First-principles data

1. YNiGa$_4$Ge$_2$ in R$\bar{3}$m, No. 166: r2SCAN+rVV10 solar absorptance of a flat surface 45 %, plasmonic quality factor −ε$_1$/ε$_2$ at 633 nm 0.00, reflectivity at 633 nm 56 %
2. CaPd2Al2 in I4/mmm: r2SCAN solar absorptance of a flat surface 21 %, plasmonic quality factor −ε$_1$/ε$_2$ at 633 nm 2.34, reflectivity at 633 nm 85 %, visible light transmittance of a film 10 nm thick 44 %, polarization-dependent reflectance difference (633 nm) 5 points, plasma frequency anisotropy ω$_p$,mid/ω$_p$,max along the principal axes 1